First-principles data

At the DFT-LDA level, YNiCuZn [R3m] shows a density of states within about 0.2 eV of the Fermi level of 0.571 states/eV per atom and a mean Fermi velocity of 5.102 10⁵ m/s.
At the r2SCAN meta-GGA level, AgCu₂AsO₄ [I4̄2m] shows a density of states within about 0.2 eV of the Fermi level of 0.660 states/eV per atom.
At the LAK level, Hg₂SnGeSb₄ [I4̄] shows a density of states within about 0.2 eV of the Fermi level of 0.028 states/eV per atom.
At the WC level, TiW₂Al₂ [P4/mbm] shows a density of states within about 0.2 eV of the Fermi level of 0.373 states/eV per atom.
According to DFT (PBEsol), MgZrZnSn [Pmmm] has a density of states within about 0.2 eV of the Fermi level of 0.357 states/eV per atom, a mean Fermi velocity of 6.363 10⁵ m/s, a shear modulus (Hill average) of 56.90 GPa, a Young's modulus (Hill average) of 140.2 GPa, a Drude plasma energy (mean over directions) of 4.945 eV and a resistivity times mean free path, ρλ (mean over directions) of 15.99 10⁻¹⁶ Ω m².
According to HSE06 hybrid DFT, CaZn₂ [Imma] has a density of states within about 0.2 eV of the Fermi level of 0.413 states/eV per atom.
At the HSEsol level, PtNiGeSi [Pmm2] (at p = 5 GPa) shows a density of states within about 0.2 eV of the Fermi level of 0.166 states/eV per atom and a mean Fermi velocity of 8.004 10⁵ m/s.
At the r2SCAN meta-GGA level, AgCu₂Ga [P4/mmm] shows a density of states within about 0.2 eV of the Fermi level of 0.276 states/eV per atom and a mean Fermi velocity of 11.11 10⁵ m/s.